First-principles data

compound, symmetry, functional, modulus of rigidity (G) [GPa], E [GPa], observed
Sr₂Rh₃Zn, No. 166, DFT-PBEsol, 39, 103, -
AgTaWO₆, No. 46, DFT-r2SCAN, 49, 128, -
U₂Tc, No. 69, r2SCAN+rVV10, 63, 171, -
ScAsTe, No. 129, r2SCAN+rVV10, 41, 105, -
Ag₄Ge, No. 87, DFT-r2SCAN, 14, 41, -
Ba₈In₆O₁₇, No. 12, DFT-r2SCAN, 37, 97, -
wadeite-type Rb₂TiSi₃O₉, -, DFT-r2SCAN, 56, 135, -
Nd2Te5, Cmcm, r2SCAN+rVV10, 25, 65, -
RuSi₄P₄, No. 1, DFT-r2SCAN, 96, 231, -
MnFeCoNi, F-43m, DFT-r2SCAN, 101, 253, MnFeCoNi (Fm-3m): shear modulus = 77 GPa (polycrystal)
Ti₂GaO, No. 194, DFT-PBEsol, 84, 217, -
AgBe₁₅Ge₁₆P₃₂, No. 81, DFT-r2SCAN, 57, 142, -